| Formula | Symmetry | Case | Method | Half the trace of the surface stress tensor (tensile positive) [N/m] |
|---|---|---|---|---|
| HoIr2 | Fd-3m | (311) surface, ending in half a plane of Ir over Ho | r2SCAN meta-GGA | 2.8 |